With r²SCAN+rVV10//rev-vdW-DF2, we obtain for CHC(O)CHC(O)O/Pt(111) (remark: the same calculation in rev-vdW-DF2 missed its lab check) a formation energy referenced to gas-phase CH₄, H₂O and H₂ of 6.78 eV.
With HSE, we obtain for a complex of N replacing O and the Li interstitial in m-hafnium oxide (charge +1, spin 1/2, on the O site with 3 Hf at a mean 2.08 Å, about C1 symmetry, nucleus: O with 3 Hf at 2.03 to 2.16 Å, 2.86 Å from the atom with the most spin) (remark: this charge is never the stable one) a site-projected net spin of p character (PAW sphere) of 0.019 electrons.
Calculations on an In atom (with a share of the trapped electrons; neighbours O at 2.15, 2.17, 2.19 and 2.44 Å; H at 1.89 Å; nearest metal Ga at 2.66 Å; 1.74 Å from the defect) at an O vacancy holding one H (charge -1; as H on metal; the missing O was bonded to 1 In and 2 Ga; nearest metals Ga at 1.6 Å, In at 1.7 Å, Ga at 2.2 Å, Ga at 3.3 Å and In at 3.4 Å) in amorphous In-Ga oxide (In:Ga = 1:5) with r²SCAN ΔSCF (remark: not checked against measurements; a learned potential made the glass; metals trap two of the electrons, and in HSE06 such forms are almost never as stable as charge +1; includes a lasting rearrangement of the glass; without the cell's charged background, about 0.2 eV higher per unit of positive charge) yield a ΔEB(In 3d) with respect to the pristine-film In average of -0.53 eV.
With ωB97M-V//ωB97X-D3(BJ), we obtain for gaseous Ru(CO)2(tBu-dad)⁺ (cation of: dicarbonyl(1,4-di-tert-butyl-1,4-diazabutadiene)ruthenium) a spin degeneracy of the electronic ground state of 2.
With harmonic transition-state theory on RPBE//rev-vdW-DF2, we obtain for the elementary step Co(CO)₄* → Co(CO)₃* + CO* over the Si termination of CoSi₂(111) in the presence of preadsorbed hydrogen (8.1 atoms/nm²) (simulation cell of 1.12 nm² in the surface plane) (remark: the layer has a lower arrangement that the search missed; may be too fast, as any rise to the separated fragments isn't counted) a log10(k1/s⁻¹), forward step, T = 200 °C of 7.9, a log10(k1/s⁻¹), forward step, T = 300 °C of 8.8, a log10(k1/s⁻¹), forward step, T = 400 °C of 9.5 and a log10 of the reactive sticking coefficient at 300 °C, neglecting site blocking by the layer of -6.8.
With CCSD(T)//ωB97X-D3(BJ), we obtain for the gas-phase dissociative electron attachment e⁻ + MoCpF2 → MoF2⁻ + Cp (remark: not checked against measurements; a ground state's spin is unsure) a thermochemical threshold at 0 K of 2.24 eV.
With r²SCAN with semicore states, we obtain for an O atom (bonded to 3 In at 2.08 to 2.16 Å) in amorphous oxide of In and Zn in the atomic ratio 2:1 (defect-free, melt-quenched sample 4) (remark: such values missed their lab check; a learned potential made the glass) a ¹⁷O quadrupole coupling constant (C_Q) of 5.08 MHz.
Calculations on F-43m InAs containing 5.6×10²⁰ cm⁻³ of Cl_As defects (3.12% of As sites) (periodic array of neutral dopants, at the undoped r2SCAN+rVV10 lattice, site symmetry mm2, no spin-orbit coupling) with r²SCAN (remark: not checked against measurements; the host is distorted throughout the cell; one dopant per cell can't show mixed charge states) yield a no. of free carriers per dopant (host conduction or valence band) of 0.00.
With RPBE//r²SCAN+rVV10, we obtain for the etch step (*O)SiF2(CH3) + H2O(g) → *OH + SiF2(CH3)(OH)(g) (H2O breaking the last Si-O back bond) on α-cristobalite SiO₂(101) surface with 4.9 single silanols/nm² (periodic slab with a lateral area of 1.63 nm²) (remark: not checked against measurements) a reactant adsorption energy (negative if bound) of -0.24 eV, an energy of reaction for infinitely separated reactants and products of 0.08 eV, a reaction energy from separated reactants to adsorbed products of -0.17 eV and a desorption energy of the gas-phase product of 0.25 eV.
Calculations on the reaction O-ZnCl* + H2O → O-Zn(OH)* + HCl (co-reactant's ligand exchange; following O-H* + ZnCl2 → O-ZnCl* + HCl; the grafted Zn is bonded to one O and one OH of the surface) on hydroxylated wurtzite ZnO(0001) facet with bridging OH groups at a density of 5.6 per square nanometre (periodic cell with a 1.08 nm² cross section) with RPBE//r²SCAN+rVV10 (remark: not checked against measurements; other bonds change too; the polar slab has an unscreened field; the reference surface relaxed to a lower form; the surface rearranged as it relaxed) yield an energy of reaction ΔEr (reactants and products both separated) of 1.00 eV.
Calculations on the gas-phase ion-pair formation e⁻ + SeMe(tBu) → Se(tBu)⁻ + CH3⁺ + e⁻ with PBE0-D3(BJ)//ωB97X-D3(BJ) (remark: not checked against measurements) yield a thermochemical threshold at 0 K of 10.81 eV.
With binary-encounter-Bethe (BEB) theory on G0W0 levels//ωB97X-D3(BJ), we obtain for gaseous ZnCpCl (name: chloro(cyclopentadienyl)zinc) (remark: not checked against measurements) an ionization rate constant Kiz for Maxwellian electrons at Te = 2 eV of 5.1e-16 m³/s, an ionization rate constant Kiz for Maxwellian electrons at Te = 3 eV of 3.9e-15 m³/s, an ionization rate constant Kiz for Maxwellian electrons at Te = 5 eV of 2.4e-14 m³/s and an ionization rate constant Kiz for Maxwellian electrons at Te = 10 eV of 1.2e-13 m³/s.
With r²SCAN+rVV10, we obtain for 2D TiOI₂ (monolayer, NbOI₂ prototype) (with no polar displacement, on its own relaxed lattice) (remark: not checked against measurements) an E − E_polar of 80.58 meV per 8-atom cell.
Calculations on R-type (parallel) bilayer GaSe sliding from the AbbA BccB state to the AbbA CaaC state (at 2 GPa vertical pressure, sites listed from the bottom up, capitals for anions) with optB86b-vdW (remark: not checked against measurements; sensitive to the choice of valence shells) yield a shear domain wall energy γDW from the Frenkel-Kontorova model of 0.982 eV/nm, a tensile domain wall energy (Frenkel-Kontorova model) of 1.579 eV/nm and a tensile domain-wall width w from the Frenkel-Kontorova (FK) model of 4.56 nm.
With HSE, we obtain for near-interface oxygen vacancy in a-Y₂O₃/a-SiO₂ (1.3 Å into the amorphous Y2O3 from interface 1, total charge 0, reaction: among the atoms of the O vacancy + H2, a step that breaks Y-O, Y-H, Y-O and Y-H and forms Y-H, Y-O, Y-H and Y-H) (remark: one path at one site in one model; a more direct path may be much lower; an end point may not be fully relaxed; more than one step, with one saddle converged; not checked against measurements) an ETS − EIS of 1.41 eV.
With r²SCAN on r²SCAN+rVV10 geometries, we obtain for intact adsorbed Hf(OtBu)4 on Ru(0001) (clean surface) (coverage 0.63 × 10¹⁴ cm⁻²) a work function of the adsorbate-covered surface of 3.46 eV.